Formula	System	Theory	Remark	XPS chemical shift of Hf 4f7/2 from the substrate component [eV]	ΔBE_initial(Hf 4f7/2) vs. substrate peak [eV]	ΔBE_final(Hf 4f7/2) vs. substrate peak [eV]
monoclinic HfO2(-111) hydroxylated to 2.3 bridged and 2.3 terminal OH groups/nm²	surface Hf atom (bonded to 5 O, and to C of the adsorbate; 1.8 Å below the adsorbate-free surface's top heavy atom) beside intact adsorbed CF2, adsorbed at an areal density of 0.76/nm²	r2SCAN ΔSCF on r2SCAN+rVV10 geometries	its lab check passed, but had no case like this; at best metastable, as a reacted form is lower; a bond of the surface opens; less sure for a transition metal in a compound	-0.05	-0.11	0.06